PBEsol run on rhombohedral LiSc2NbO6 [R3, rhombohedral] finished: polycrystalline shear modulus in the Voigt-Reuss-Hill approximation = 62.28 GPa, Hill-averaged Young's modulus = 157.5 GPa, elastic modulus C11 = 236.6 GPa, elastic modulus C12 = 104.9 GPa, elastic modulus C13 = 49.60 GPa
PBEsol run on B2 RhAl [Pm-3m], -3% biaxial strain in the (110) plane (remark: without LO-TO splitting) finished: highest Γ-point phonon frequency = 354 cm-1
r2SCAN run on orthorhombic CdZn3TeSSe2 [Amm2, orthorhombic] finished: hole effective mass mh* harmonically averaged over directions = 0.262 m_0, highest phonon frequency at q = 0 for the cell used in the calculation = 257.6 cm-1, mixing enthalpy with respect to Amm2 CdZn3S2Se2 and Amm2 CdZn3Te2Se2 = 57.02 meV/atom
MACE-MPA-0 (machine-learned potential) run on tetragonal TiTa2Cr [P4/mmm, tetragonal] finished: polycrystalline shear modulus in the Voigt-Reuss-Hill approximation = 59.76 GPa, Hill-averaged Young's modulus = 160.9 GPa, elastic modulus C11 = 289.9 GPa, elastic modulus C12 = 118.2 GPa, elastic modulus C13 = 130.3 GPa, elastic modulus C33 = 233.8 GPa
r2SCAN run on In6P5N [C222] finished: formation energy per atom = -0.27 eV atom⁻¹
r2SCAN run on fergusonite LuNbO4, +2% biaxial strain in the (001) plane, other dimensions held finished: E(ε) − E(0) = 9.222 meV/atom, average in-plane normal stress (+ tensile, − compressive) = 5.876 GPa
BEEF-vdW run on trigonal MnS2 [P-3m1, trigonal] finished: frequency of the lowest Γ-point optical mode (negative values denote imaginary frequencies) = 246.6 cm-1
r2SCAN+D3(BJ)-ATM run on hexagonal CsLuS2 [P6_3/mmc, hexagonal] finished: volume per atom = 27.4 Å3/atom